crystal	space group	system	method	remark	result	measured
Na4Ag3AuTe2Se2	No. 42	-	r2SCAN	doubtful: the cell and its end members may not have kept one structure	energy of mixing ΔE_mix (reference states: Na2Ag2TeSe and Na2Au2TeSe, both in space group P4mm) -4.169 meV atom⁻¹	-
HfS2	-	sheet	PBEsol	-	VBM depth below vacuum 6.41 eV	-
MoB4 (molybdenum tetraboride)	No. 71	(110) surface plane, t_film = 5.1 Å	PET-OMat-S (machine-learned potential)	-	specific surface energy 1.69 J/m^2	-
α-zirconium monosilicide	No. 62	(010) surface plane, t_film = 3.8 Å	r2SCAN	doubtful: it includes the strain energy of another functional's geometry	specific surface energy 1.94 J/m^2	-
B2 muriate of potash	No. 221	(110) surface plane, t_film = 13.6 Å	PBEsol	-	VBM depth below vacuum 5.58 eV	KCl (Fm-3m): ionisation energy 8.72 eV (photoelectric threshold)
C54 titanium disilicide	-	(100) surface plane, t_film = 4.8 Å	PBEsol	-	calculated electronic band gap 0.00 eV	bulk TiSi2 (face-centred orthorhombic, Fddd): band gap 0 eV (a metal, no gap)
ordered W0.875Mo0.125	No. 115	neutral molybdenum vacancy (V_Mo), 32 atoms per supercell	AM05	-	electronic density of states near the Fermi level (within about 0.4 eV) 0.536 states/eV per atom	-
ordered ZnGa0.5Al1.5O4	No. 8	neutral oxygen vacancy (V_O) (site 4 of 8), 28 atoms per supercell	PBE0	-	calculated max. energy gap near EF 4.270 eV; calculated occupied-unoccupied gap 4.270 eV	-
LiAgCl2	No. 123	(110) surface plane, t_film = 10.7 Å	PET-OMAD-S (machine-learned potential)	-	specific surface energy 0.13 J/m^2	-
ordered In0.25Ga0.75P0.75As0.25	No. 156	-	HSE06@PBE	-	calculated max. energy gap near EF 1.310 eV; calculated occupied-unoccupied gap 1.310 eV	-
TaNb2Ru9	P-3m1	(0001) surface, 13.3 Å film	SevenNet-0 (machine-learned potential)	-	specific surface energy 2.06 J/m^2	-
ordered Sn0.125Si0.875	No. 25	arsenic on the tin site (As_Sn), substituted fraction x = 1/4	GFN1-xTB (tight binding)	-	calculated occupied-unoccupied gap 0.000 eV	-